Simulation summary

gaseous BF3(SMe2)⁺, doublet, in loosely held pieces, cation of: (dimethyl sulfide)trifluoroboron; ωB97X-D3(BJ); shortest B-F distance: 1.306 Å; B-S distance: 4.286 Å